{"compound": "β-Si3N4(0001) with 6.0 NH2 and 6.0 NH per nm²", "system": "C atom (bonded to 3 H and B; one of 3 alike) of intact adsorbed BMe3, coverage 0.67 per nm²", "method": "PBEsol ΔSCF on r2SCAN+rVV10 geometries", "remark": "not checked against measurements", "core-level C 1s binding-energy shift (relative to C bonded to 3 H and B in gaseous BMe3) [eV]": -2.85}
{"compound": "clean amorphous InGaZnO4 surface", "system": "C atom (bonded to H and 2 C) of intact adsorbed hexafluoroacetylacetone (enol), surface coverage 0.86 nm⁻²", "method": "r2SCAN ΔSCF on r2SCAN+rVV10 geometries", "remark": "not checked against measurements; one small patch, and a learned potential made the glass; at best metastable, as a reacted form is lower; a bond of the surface opens", "C 1s core-level shift relative to C bonded to H and 2 C in gas-phase Hhfac [eV]": -1.29, "initial-state part of the C 1s shift (relative to C bonded to H and 2 C in gaseous Hhfac) [eV]": 0.02, "final-state (screening) part of the C 1s shift (relative to C bonded to H and 2 C in gaseous Hhfac) [eV]": -1.31}
{"compound": "Si", "system": "C-H pair (C_i–H_i), charge +1, atom: C with 1 H at 1.10 Å and 3 Si at 1.80 to 1.92 Å, part of the defect", "method": "PBEsol ΔSCF on r2SCAN geometries", "remark": "such values missed their lab check; one k-point can split like atoms by about 0.3 eV", "C 1s BE shift referenced to the carbon-on-silicon defect with charge 0 [eV]": -0.51}
{"compound": "(101) face of alpha-cristobalite SiO2 carrying 4.9 hydroxyls per square nanometre as single silanols", "system": "C atom (in C12H31AlN3; bonded to 3 H and C; 1.6 Å above the adsorbate-free surface's top heavy atom; one of 3 alike) of reacted Al(NEt2)3 (turned into C12H31AlN3 (with H from the slab, on O)), surface coverage 0.61 nm⁻²", "method": "HSE06 ΔSCF on r2SCAN+rVV10 geometries", "remark": "not checked against measurements; other products may be lower", "core-level C 1s binding-energy shift (relative to C bonded to 3 H and C in gaseous Al(NEt2)3) [eV]": -0.06}
{"compound": "clean RuAl(110) surface", "system": "C atom (bonded to H and 2 C; one of 4 alike) of intact adsorbed MgCp2, surface coverage 1.00 nm⁻²", "method": "PBEsol ΔSCF on r2SCAN+rVV10 geometries", "remark": "not checked against measurements; partly dissociated, with a bond stretched by over 18%; at best metastable, as a reacted form is lower", "core-level C 1s binding-energy shift (relative to C bonded to H, 2 C and Mg in gaseous MgCp2, after adding the adsorbate-free surface's work function) [eV]": -1.30}
{"compound": "pristine Pt(111)", "system": "C atom (in C10H9Ru; bonded to H, 2 C and Ru; one of 9 alike) of the adsorbed product of the step RuCp2 → C10H9Ru* + H* (RuCp2 dissociates at a C-H bond of a ring), surface coverage 0.94 nm⁻²", "method": "PBEsol ΔSCF on r2SCAN+rVV10 geometries", "remark": "not checked against measurements; the program warned about the relaxation's electronic state; the product may have lower forms; a charge-transfer final state, so the main line may lie higher", "C 1s core-level shift relative to C bonded to H, 2 C and Ru in gas-phase RuCp2 (adsorbate-free surface's work function added) [eV]": 0.51}
{"compound": "clean Si-Co-Si trilayer-terminated CoSi2(111)", "system": "C atom (bonded to H, O and 2 C) of intact adsorbed AlMe2(OiPr), surface coverage 0.91 nm⁻²", "method": "RPBE ΔSCF on r2SCAN+rVV10 geometries", "remark": "not checked against measurements; at best metastable, as a reacted form is lower", "core-level C 1s binding-energy shift (relative to C bonded to H, O and 2 C in gaseous AlMe2(OiPr), after adding the adsorbate-free surface's work function) [eV]": -0.65}
{"compound": "pristine Ru(0001)", "system": "C atom (bonded to 3 H and C) of intact adsorbed BuNH2, surface coverage 0.99 nm⁻²", "method": "r2SCAN ΔSCF on r2SCAN+rVV10 geometries", "remark": "not checked against measurements", "core-level C 1s binding-energy shift (relative to C bonded to 3 H and C in gaseous BuNH2, after adding the adsorbate-free surface's work function) [eV]": -0.93, "initial-state part of the C 1s shift (relative to C bonded to 3 H and C in gaseous BuNH2, after adding the adsorbate-free surface's work function) [eV]": 1.21, "final-state (screening) part of the C 1s shift (relative to C bonded to 3 H and C in gaseous BuNH2, after adding the adsorbate-free surface's work function) [eV]": -2.14}